[r2SCAN] (110) tetragonal SrRh₂P₄ surface (No. 139): work function = 3.20 eV
[r2SCAN] (110) orthorhombic Al₅Mo₇N₁₄ surface (No. 20): work function = 4.05 eV
[r2SCAN] (211) orthorhombic Mo₂NiRu surface (No. 59), without spin polarization: work function = 4.63 eV
[r2SCAN] Ti6Ru6OsAl (R-3), (8-3-52) surface: work function = 3.88 eV
[r2SCAN] (0001) trigonal ScInB surface (No. 164): work function = 4.42 eV
[r2SCAN] (111) orthorhombic palladium monogermanide surface: work function = 4.66 eV
[r2SCAN] (310) monoclinic MnCo₅Pt₄ surface (No. 12): work function = 4.68 eV
[r2SCAN] (20-21) hexagonal WRh₃ surface (No. 194): work function = 4.94 eV
[r²SCAN+rVV10] (0001) trigonal Hf₂TaSe₆ surface (No. 162): work function = 5.02 eV
[r2SCAN] (100) cubic Sc₄CoSb₄ surface (No. 215): work function = 3.92 eV
[r2SCAN] tetragonal iron platinum (FePt) (No. 141), (213) slab: work function = 4.69 eV
[r2SCAN] Mg2Be17 (R-3m), (10-11) surface: work function = 4.25 eV